Task: estimate the rev-vdW-DF2 result for N2O adsorbed on Mo(110) with a precoverage of 1.7 C6H6 nm⁻² (cell cross-section 1.75 nm^2) (remark: an adsorbed state may be short-lived; it may split as it lands).
Answer: shortest N-Mo distance (adsorbate N, surface Mo) 2.01 Å, shortest O-Mo distance (adsorbate O, surface Mo) 2.06 Å, intramolecular N–N bond length of the adsorbed species 1.33 Å and r(N–O) within the adsorbate 1.51 Å